- wurtzite ZnO (space group P6_3mc, No. 186), vacancy–In complex (V_Zn–In_Zn), total magnetic moment 2 μB for q = +1 and 1 μB for q = 0: HSE06 mass-weighted displacement ΔQ between the charge states (+1/0) 2.56 amu^½ Å, largest displacement of an atom between the charge states (+1/0) 0.16 Å
- corundum (Al2O3), C-for-O substitution (C_O), total magnetic moment 1 μB for q = -1 and 0 μB for q = -2, metastable configuration at q = -1: r²SCAN mass-weighted displacement ΔQ between the charge states (-1/-2) 1.54 amu^½ Å, largest displacement of an atom between the charge states (-1/-2) 0.12 Å